First-principles data

formula, symmetry, method, bulk modulus B [GPa]
Ga3AlN3P, R3m, PET-MAD-S 1.6+D3(BJ) (machine-learned potential), 156
InSc2YC, "P4/mmm, #123", HSEsol, 102
In5P3As2, "C2, #5", SevenNet-l3i5+D3(BJ) (machine-learned potential), 62
Al5N3As2, "C2, #5", PET-MAD-S 1.6 (machine-learned potential), 139
Au3Cu7, C2/m, EAM (force field), 209
Au3LaAs2, "P-1, #2", PET-OMAD-S (machine-learned potential), 78
Pd4PtZr, "F-43m, #216", SevenNet-l3i5 (machine-learned potential), 183
Co3Cu, P-6m2, PBEsol, 219
AgBC4N4, P-43m, PET-MAD-S 1.6 (machine-learned potential), 42
GaAuS2, "Ibam, #72", PET-OMat-S+D3(BJ) (machine-learned potential), 30
Ga3PtMg3Ge2, "P-62m, #189", PBEsol, 80
CdHgSSe, Cm, Stillinger-Weber (force field), 59